DFT results

## PbZnSeTe [No. 156]
HSE06+D3 results
cell volume per atom: 32 Å³/atom

## ordered Na$_{0.5}$Li$_{0.5}$B$_6$C [No. 6]
DFT (PBEsol) results
compression modulus: 196 GPa

## BaMgCu [No. 129], (100) slab, 4.3 Å film
r2SCAN meta-GGA results
surface energy γ: 0.6 J m-2

## beta-gallium monoselenide [No. 194], Ta at the Se position, 1 in 16
RS-DDH results
remark: doubtful
theoretical max. energy gap near E$_F$: 0.679 eV
theoretical HOMO-LUMO gap: 0.679 eV
experimental value: undoped GaSe (hexagonal, P63/mmc): band gap = 2.09 eV

## In3GaAlAsSb4 [Pm]
r2SCAN meta-GGA results
remark: doubtful: the k-mesh, or the interpolation on it, may be too coarse
a: 7.716 Å
b: 4.486 Å

## cubic Laves phase ThOs$_2$, neutral vacant Os site, 24-atom cell
SCAN results
near-Fermi-level density of states (DOS, window half-width ≈ 0.4 eV): 0.945 states/eV per atom

## ZrTaRu [No. 107]
OFR2 results
near-Fermi-level density of states (DOS, window half-width ≈ 0.2 eV): 0.397 states/eV per atom
average v$_F$: 5.633 10⁵ m/s

## Zr2RhCo [Cmcm]
BEEF-vdW results
E$_{form}$: -0.5 eV per atom

## AlKFr$_2$Cl$_6$ [Fm$\bar{3}$m], Sr atom occupying a K lattice site (Sr$_{K}$), 1 in 4
r2SCAN meta-GGA results
a: 10.73 Å
average nearest-neighbor distance at the 6-coordinate dopant site: 2.897 Å
change in cell volume per atom: 0.995 %

## wurtzite zinc monoxide, Rh at the Zn position, 1 in 18
DSH results
theoretical max. energy gap near E$_F$: 2.503 eV
theoretical HOMO-LUMO gap: 2.503 eV
total magnetization of the cell: 3 μ_B
largest local magnetic moment (spin contribution): 2.348 μ_B
experimental value: undoped ZnO (P63mc): band gap = 3.2 eV (bulk)

## Ti3Se [P1], S substituting for Se, 1 in 8
MACE-MPA-0 (machine-learned potential) results
ΔE$_{sub}$: -0.7 eV

## PbHfO$_3$ (lead hafnium oxide) [No. 161], Ag at the Pb position, 1 in 6
DFT (PBEsol) results
total magnetization of the cell: 0.969 μ_B
largest local magnetic moment (spin contribution): 0.158 μ_B

## MgScRhZn [F-43m], Pt substituting for Rh, 1 in 8
vdW-DF-cx results
near-Fermi-level density of states (DOS, window half-width ≈ 0.4 eV): 0.604 states/eV per atom

## VMoMn$_4$ [No. 216], neutral vanadium on the Mo site, 24-atom cell, from the pure elements
DFT-LDA results
remark: doubtful: it includes the strain energy of another functional's geometry
formation energy: 0.0 eV

## CuB2C8N8, P-on-N substitution (P_N) (site 1 of 3) in a sheet, 1 in 8
DFT-LDA results
total magnetization of the cell: 1 μ_B
largest local magnetic moment (spin contribution): 0.646 μ_B

## CoSe (cobalt monoselenide) [No. 166]
DFT-LDA results
remark: doubtful: it includes the strain energy of another functional's geometry
E$_{form}$: -0.3 eV per atom
experimental value: CoSe (P63/mmc): formation enthalpy = -14.6 kcal/mol, or -0.317 eV/atom (298 K)

## La$_2$AgCu [No. 31], (010) slab, 7.5 Å film
HSE06 hybrid DFT results
remark: doubtful: it includes the strain energy of another functional's geometry
surface energy γ: 0.9 J m-2

## CsGeBiBr$_6$ [No. 149], (11$\bar{2}$0) slab, 3.6 Å film
DFT (PBEsol) results
theoretical lowest direct bandgap: 2.461 eV

## YCu$_2$Al$_3$ [No. 191], Hf at the Y position, 1 in 6
r2SCAN+D3(BJ)+SOC results
remark: doubtful: it includes the strain energy of another functional's geometry
ΔE$_{sub}$: 1.5 eV

## zinc-blende CdS [F-43m], As substituting for S, 1 in 16
DFT (PBEsol) results
ΔE$_{sub}$: 2.4 eV

## Ba$_3$Ni$_2$O$_6$ [No. 139], (101) slab, 11.4 Å film
DFT (PBEsol) results
magnetic moment: 0.2 μB per atom

## HfZr$_2$MoC$_4$ [No. 2], Ge at the C position (next to 2 Hf, 1 Mo and 3 Zr), 1 in 16
PET-MAD-S 1.6 (machine-learned potential) results
ΔE$_{sub}$: 2.9 eV

## Hf$_2$Zn$_3$Ga [No. 69], In at the Zn position (site 2 of 2), 1 in 18
PET-OMAD-S (machine-learned potential) results
ΔE$_{sub}$: 0.5 eV

## A15 Cr$_3$Ge, As at the Ge position, 1 in 8
OFR2 results
remark: doubtful: it includes the strain energy of another functional's geometry
ΔE$_{sub}$: 0.0 eV